Computed values

When CdO [Fm-3m] is calculated with rev-vdW-DF2, the density of states within about 0.4 eV of the Fermi level is 0.330 states/eV per atom.
When CdSnMg₂Se₄ [No. 12] ((010) in-plane biaxial strain of +1.5%) is calculated with evGW0@r2SCAN, the theoretical smallest direct gap is 2.354 eV.
We ran PBEsol on CoRbO₆Br [No. 149] and found that its net magnetic moment is 0.11 μB per atom.
We ran MS0 on MgMoNbC [No. 164] and found that its formation energy is -0.08 eV per atom.